Calculated properties

Task: estimate the r2SCAN result for Zr₅Hf (P6̄2m, #189).
Answer: enthalpy of formation 0.01 eV per atom

Task: estimate the r2SCAN result for FeMnV₂ (Fm3̄m, #225).
Answer: reflectance at 450 nm 48 %, reflectance at 550 nm 49 %, reflectance at 633 nm 51 % and reflectance at 650 nm 51 %

Q: What does r²SCAN+rVV10 give for Sn₂CaBa₂Sb₄ (C2/m, #12)?
A: The electronic density of states at the Fermi level N(EF) is 0.30 per eV per atom.

Task: estimate the r2SCAN result for ordered Mg₀.₂₅Cd₀.₂₅Zn₀.₅O (I4̄2m, #121).
Answer: hole effective mass mh* in the (001) plane 2.1 m_e and hole effective mass along the c axis 1.3 m_e

Q: What does r²SCAN+U shifted to the HSE06 gap give for Sn2VF6 (C2/c)?
A: The theoretical energy difference ΔE (absorption onset minus band gap) is 0.12 eV, the photon energy at which the direct absorption coefficient reaches 10 μm⁻¹ is 4.83 eV, the optical absorption coefficient for vertical transitions at a wavelength of 589 nm is 0.00 per μm and the ideal solar cell efficiency η (thickness L = 0.5 μm, direct absorption) is 8.0 %.

Q: What does r²SCAN+rVV10 give for RhPtTe₄ (P2/m, #10)?
A: The number of electrons in occupied 5d states per Pt atom is 8.9, the EF-referenced center of mass of the occupied Pt 5d partial DOS is -3.97 eV, the number of electrons in occupied 4d states per Rh atom is 8.3, the EF-referenced center of mass of the occupied Rh 4d partial DOS is -2.67 eV, the number of electrons in occupied 5s states per Te atom is 1.9 and the EF-referenced center of mass of the occupied Te 5s partial DOS is -11.61 eV.

Q: What does r²SCAN+rVV10 give for PuAc₃K₃Se₈ (R3̄m, #166)?
A: The number of electrons in occupied 5f states per Pu atom is 5.0, the occupied Pu 5f band center relative to the valence band maximum is -1.15 eV, the number of electrons in occupied 4p states per Se atom is 4.7 and the occupied Se 4p band center relative to the valence band maximum is -1.26 eV.

Task: estimate the r2SCAN result for RuCaO₄ (I4₁/amd, #141).
Answer: B/G ratio 3.02, longitudinal speed of sound 5.36 km/s, shear sound velocity 2.57 km/s, Debye velocity 2.89 km/s, Debye temperature θD 351 K and theoretical minimum κL 0.97 W/mK

Task: estimate the r2SCAN result for Ga₄Au₃Cu₇ (C2/m, #12).
Answer: energy width ΔE of the hyperbolic window 0.00 eV and mean imaginary part of the interband dielectric function from 800 to 2500 nm 31

Task: estimate the r²SCAN+rVV10 result for Rb2GeCl4F2 (C2/m).
Answer: V/N 24.1 A^3/atom

Task: estimate the r2SCAN result for Pd₅Mg₆Sb (Immm, #71).
Answer: theoretical band gap 0.00 eV

Task: estimate the r2SCAN result for Cu₁₄NiMg (Amm2, #38).
Answer: worst-axis ρ0λ 13.6 ×10⁻¹⁶ Ω m²